Computed values

Within r2SCAN meta-GGA, an O atom (bonded to 1 In, 2 Ga and 1 Zn; 3.08 Å from the defect) at an O vacancy (charge 0; the missing O was bonded to 1 In, 1 Ga and 2 Zn; nearest metals In at 1.7 Å, Ga at 1.7 Å, Zn at 2.4 Å, Zn at 2.8 Å and In at 3.6 Å) in amorphous InGaZnO4 (remark: such values missed their lab check; a learned potential made the glass; the sign means little, as η is near 1) is found to have a ¹⁷O quadrupole coupling constant (C_Q) of -2.71 MHz and a quadrupolar asymmetry parameter η_Q of 0.98.